diamond cubic Si, (Ge$_{Si}$–N$_{Si}$) defect complex, charge 0, spin 1/2, about C3v symmetry, nucleus: Si with 4 Si at 2.34 to 2.36 Å, 3.84 Å from the atom with the most spin, mean of 6 alike by DD-PBE0 on HSE06 geometries (remark: sensitive to the k-mesh) -> Voronoi spin population of the atom 0.003 electrons
monoclinic HfO$_2$, point defect Na$_{Hf}$, charge -2, spin 1/2, about C1 symmetry, nucleus: Hf with 7 O at 1.94 to 2.28 Å, 2.1 Å from the atom with the most spin by DD-PBE0 on HSE06 geometries (remark: this charge is never the stable one) -> Voronoi spin population of the atom -0.011 electrons
α-quartz SiO2 (space group P3221), B on Si's site next to interstitial H, charge -1, spin 1/2, about C1 symmetry, nucleus: Si with 4 O at 1.58 to 1.63 Å, 2.37 Å from the atom with the most spin by HSE06 (remark: this charge is never the stable one) -> Voronoi spin population of the atom -0.001 electrons, spin-up minus spin-down s occupation in the atom's PAW sphere -0.001 electrons, p-orbital spin population in the atom's PAW sphere -0.002 electrons
diamond-cubic Ge (space group Fd-3m, #227), (v$_{Ge}$–v$_{Ge}$) defect complex, at the measured lattice, charge -3, spin 1/2, about C1 symmetry, nucleus: Ge with 3 Ge at 2.49 to 2.53 Å, 4.29 Å from the atom with the most spin by PBEsol on HSE06 geometries (remark: probably depends on the cell's size; sensitive to the k-mesh) -> Voronoi spin population of the atom 0.011 electrons
4H-SiC, point defect v$_{C}$, 4H polytype, charge +1, spin 1/2, on the quasi-cubic site of C, about Cs symmetry, nucleus: Si with 3 C at 1.86 to 1.91 Å, 3.04 Å from the atom with the most spin by HSE06 -> Voronoi spin population of the atom 0.132 electrons, spin-up minus spin-down s occupation in the atom's PAW sphere 0.011 electrons, p-orbital spin population in the atom's PAW sphere 0.036 electrons, d-orbital spin population in the atom's PAW sphere 0.008 electrons
β-Si$_3$N$_4$, point defect Y$_{Si}$, charge 0, spin 1/2, about Cs symmetry, nucleus: Si with 4 N at 1.70 to 1.73 Å, 1.73 Å from the atom with the most spin by r2SCAN on HSE06 geometries -> Voronoi spin population of the atom 0.003 electrons
zincblende SiGe (space group F-43m, #216), (B$_{Ge}$–v$_{Si}$) defect complex, an ordered alloy, charge 0, spin 1/2, about Cs symmetry, nucleus: Ge with 3 Si at 2.41 to 2.48 Å, 3.69 Å from the atom with the most spin, mean of 2 alike by PBEsol on HSE06 geometries -> Voronoi spin population of the atom 0.048 electrons
HfZrO$_4$ (space group Pc, #7), (C$_{O}$–H$_{i}$) defect complex, polar orthorhombic phase, Hf and Zr in alternate (001) planes, charge 0, spin 1/2, on the O site with 2 Hf and 1 Zr at a mean 2.11 Å, about C1 symmetry, nucleus: Hf with 6 O at 2.05 to 2.23 Å, 1 C at 2.29 Å and 1 H at 2.48 Å, 2.29 Å from the atom with the most spin by HSE06 (remark: this charge is never the stable one) -> Voronoi spin population of the atom 0.063 electrons, spin-up minus spin-down s occupation in the atom's PAW sphere 0.003 electrons, p-orbital spin population in the atom's PAW sphere 0.007 electrons, d-orbital spin population in the atom's PAW sphere 0.048 electrons
sinoite (Si$_2$N$_2$O), point defect Al$_{Si}$, charge +1, spin 1, about C1 symmetry, nucleus: Si with 1 O at 1.61 Å and 3 N at 1.70 to 1.76 Å, 1.76 Å from the atom with the most spin by HSE06 -> Voronoi spin population of the atom -0.007 electrons, spin-up minus spin-down s occupation in the atom's PAW sphere -0.003 electrons, p-orbital spin population in the atom's PAW sphere -0.009 electrons, d-orbital spin population in the atom's PAW sphere 0.001 electrons